Simulation summary

| formula | system | functional | remark | result |
|---|---|---|---|---|
| WOCl4 adsorbed on bare NiAl(110) | coverage 1.08 per nm², intact | r2SCAN+rVV10 | partly dissociated, with a bond stretched by over 18% | shortest bond from adsorbate W to surface Ni 2.51 Å; shortest bond from adsorbate Cl to surface Al 2.27 Å; shortest bond from adsorbate O to surface Al 1.92 Å; largest change in W-Cl bond length on adsorption 0.439 Å; largest change in W-O bond length on adsorption 0.085 Å |
| a single Ir adatom on Co(0001) under 1.5% of biaxial compression | - | transition-state theory on RPBE | not checked against measurements | rate per path of hopping in the easiest direction (25 °C) 7.6e+09 s⁻¹; rate per path of hopping in the easiest direction (100 °C) 2.3e+10 s⁻¹; rate per path of hopping in the easiest direction (250 °C) 8e+10 s⁻¹ |
| W(110) (clean surface) | methoxo(methyl)bis(methylcyclopentadienyl)hafnium adsorbed, 1.13 nm² supercell | optB88-vdW//r2SCAN+rVV10 | not checked against measurements; crowded by its periodic images; the adsorbed molecule has a nearly broken bond | molecular adsorption energy (negative if bound) -2.43 eV |
| hydroxylated monoclinic ZrO2(-111), with 4.5 bridging OH per nm², after replacing 1.5 OH per nm² by Br | 1.33 nm² cell | HSE06//r2SCAN+rVV10 | - | shift of the vacuum level from the unmodified surface (against the potential deep in the slab) 0.74 eV |
| deposition of solid Mo from MoF5 vapor and 5/8 equiv of gaseous Si2H6 with 5/4 SiF4 and 15/8 H2 as gaseous byproducts | - | optB88-vdW//rev-vdW-DF2 | this method missed its lab check, putting depositions too far uphill | electronic reaction energy -5.75 eV; reaction free energy with each gas at 1 bar (200 °C) -6.24 eV; reaction free energy with each gas at 1 bar (300 °C) -6.34 eV; reaction free energy with each gas at 1 bar (400 °C) -6.43 eV |
| N at the coincidence interface of Rh(111) with N-terminated WC-type TaN(0001) | on the most strongly compressed Rh site, 1.00 nm²/solute, 16:13 matched surface cells, rotated 13.9°, TaN strained by 1.5%/1.5% | DFT (r2SCAN) | not checked against measurements; an idealized interface, with no sites tried inside the TaN; the solute relaxes over 1 Å off that site | segregation energy from an interstitial site in bulk Rh (negative if bound) 0.94 eV |
| pair of neutral Rb and Te atoms in vacuum | zero of energy at infinitely separated atoms, lowest electronic state obtained | scalar-relativistic ωB97M-V | not checked against measurements | interaction energy (1.3 Å apart) 80.44 eV; interaction energy (1.4 Å apart) 55.94 eV; interaction energy (1.5 Å apart) 38.96 eV; interaction energy (1.6 Å apart) 27.23 eV; interaction energy (1.8 Å apart) 13.44 eV; interaction energy (2 Å apart) 6.177 eV |
| H_i defect in amorphous In-Zn oxide, cation ratio In:Zn = 1:2 | site-averaged value | DD-PBE0 | a learned potential made the glass; not checked against measurements | lowest single-hop barrier (charge +1, the proton moves to another O) 0.81 eV |
| MoO(OH) adsorbed on Si-terminated Mo3Si(110) | - | RPBE//rev-vdW-DF2 | the same calculation in rev-vdW-DF2 missed its lab check | formation energy (against Mo(s), H2O(g) and H2(g)) -0.76 eV |
| the reaction Rh(acac)(cod)* → Rh(CH3C(O)CHC(CH2)O)(cod)* + H* on Rh(111) precovered with 5.1 H per nm² | 1.57 nm² cell, acac: acetylacetonate, cod: 1,5-cyclooctadiene | rev-vdW-DF2 | this method missed its lab check on clean surfaces' barriers | activation barrier from the adsorbed reactant 0.46 eV; energy of the transition state less that on the clean surface, both relative to the gas 0.11 eV |
| decomposition of surface-bound RuOF to surface-bound RuF and O on Ru(0001) already carrying 3.9 O adatoms per nm² | surface cell area 1.02 nm² | harmonic transition-state theory on optB88-vdW//rev-vdW-DF2 | the same calculation in rev-vdW-DF2 missed its lab check on clean surfaces' barriers | log10 of the forward rate constant in s⁻¹ (200 °C) 9.4; log10 of the forward rate constant in s⁻¹ (300 °C) 10.1; log10 of the forward rate constant in s⁻¹ (400 °C) 10.5; log10 of the backward rate constant in s⁻¹ (300 °C, per site at unit coverages) 8.4 |
| gaseous Fe(C6H6) | name: (benzene)iron | CCSD(T)//ωB97X-D3(BJ) | not checked against measurements | vertical ionization energy 6.26 eV; vertical electron affinity 0.46 eV |
| acid dissociation equilibrium [Ga(NH2OH)(H2O)5]³⁺ ⇌ [Ga(NH2OH)(OH)(H2O)4]²⁺ + H⁺ in water | ligand, in any protonation state: hydroxylamine | DLPNO-CCSD(T)/CBS//B3LYP-D4 plus ωB97M-V/SMD solvation with no outer waters and a literature proton hydration energy | the same calculation in ωB97M-V/SMD missed its lab check; the method's mean absolute error on like measurements is 4.4 log units | pKa at 25 °C -3.4 |
| aqueous [Zn(CH5N)(H2O)5]²⁺ ion | octahedral, singlet, ligand bound by 1 amine N; ligand, in any protonation state: methylamine | ωB97M-V/SMD//B3LYP-D4 with no outer waters | - | HOMO energy -10.765 eV; LUMO energy (may be a diffuse state) 0.383 eV; continuum solvation energy -872.7 kJ/mol; dipole moment (about the center of mass) 4.84 D |
| Ga vacancy plus added H near the amorphous Al2O3/amorphous InGaZnO4 interface | at a depth of 2.2 Å in amorphous InGaZnO4 from interface 1 | hybrid DFT (HSE06) | one site in one model; the glass itself may hold the carrier; the passivant doesn't stay bonded at the defect; includes a wider rearrangement of the stack; an unsure charge correction; its depth differs with its charge; this method missed its lab check | transition level above valence band of amorphous InGaZnO4 (0/-2) 1.83 eV |
| pair of neutral Al and Br atoms in vacuum | energies in the center-of-mass system, classical scattering by the repulsive branch of the lowest state identified | scalar-relativistic ωB97M-V | not checked against measurements | momentum-transfer cross section (at 100 eV) 3.51 Å²; momentum-transfer cross section (at 300 eV) 1.97 Å²; momentum-transfer cross section (at 1000 eV) 0.977 Å²; momentum-transfer cross section (at 3000 eV) 0.446 Å² |